* baddeleyite (zirconium(IV) oxide), substitutional Mn on the Zr site, charge +2, spin 1/2, about C1 symmetry, nucleus: Zr with 7 O at 2.03 to 2.33 Å, 3.94 Å from the atom with the most spin: r2SCAN on HSE06 geometries (remark: hardly checked against measurements for such a metal; the ground state is unsure; may be spin-contaminated; the isotropic part lacks core polarization; in a test radical the isotropic part was over 25% off the all-electron value) ⁹¹Zr dipolar hyperfine term T (A∥ = a_iso + 2T) -1.15 MHz